Computed values

When ordered Hf0.5Zr0.5C in P4/mmm, tetragonal (uniaxial strain ε = -3.6% along [001]) is calculated with PET-MAD-S 1.6 (machine-learned potential) (remark: without LO-TO splitting), the highest phonon wavenumber at q = 0 (without LO–TO splitting) is 614 1/cm.